Calculated properties

[r²SCAN] Ni3Pt [I4/mmm, No. 139], (100) slab, 7.2 Å thick film: E_surf = 2.40 J m-2
[PET-OMat-S (machine-learned potential)] FeCo3B4 [Cmc21]: bulk elastic modulus = 295 GPa
[PBEsol] PtSnO4 [P2/m, No. 10]: lattice parameter a = 4.595 Å, b lattice parameter = 3.199 Å, c = 4.670 Å
[TM] Ag3Au [Cmcm, No. 63]: density of states N(E) averaged over approximately EF ± 0.2 eV = 0.308 states/eV per atom